First-principles data

* GeS2 [I-42d], self-trapped electron: r2SCAN self-trapping energy 0.43 eV, level depth from the CBM (E_CBM − E) 1.48 eV, distortion energy E_dist 1.05 eV, hopping activation energy Ea 0.30 eV
* stannite-type CuGaSe4Zn2, self-trapped hole: r2SCAN (remark: no self-trapped carrier was found) self-trapping energy 0.00 eV
* GaI3O9 [P6_3], self-trapped hole: r2SCAN self-trapping energy 0.68 eV, energy level above the valence band maximum 2.04 eV, distortion energy E_dist 1.36 eV, hopping activation energy Ea 0.31 eV
* B5O12Tm3 [Pmna], self-trapped electron: r2SCAN self-trapping energy 0.36 eV, level depth from the CBM (E_CBM − E) 1.27 eV, distortion energy E_dist 0.91 eV
* C10H6N2O4 [P-1], self-trapped hole: r2SCAN+rVV10 (remark: no self-trapped carrier was found) self-trapping energy 0.00 eV
* Ag2MgSSe3Si [Cm], self-trapped electron: r2SCAN (remark: no self-trapped carrier was found) self-trapping energy 0.00 eV
* CsF6Sb [R-3], self-trapped hole: r2SCAN self-trapping energy 1.59 eV, energy level above the valence band maximum 4.33 eV, distortion energy E_dist 2.74 eV
* C9H8O4S [P-1], self-trapped hole: r2SCAN+rVV10 (remark: no self-trapped carrier was found) self-trapping energy 0.00 eV
* Br6SrTh [Pmma], self-trapped hole: r2SCAN+rVV10 self-trapping energy 0.47 eV, energy level above the valence band maximum 1.04 eV, distortion energy E_dist 0.57 eV, hopping activation energy Ea 0.14 eV
* FNa5Nd4O16Si4 [I-4], self-trapped electron: r2SCAN (remark: no self-trapped carrier was found) self-trapping energy 0.00 eV
* C18H6F6N2O4 [P2_1/c], self-trapped electron: r2SCAN+rVV10 (remark: the carrier may be free) self-trapping energy 0.18 eV
* MgCd4Te5 [I-4m2], self-trapped hole: r2SCAN+rVV10 (remark: no self-trapped carrier was found) self-trapping energy 0.00 eV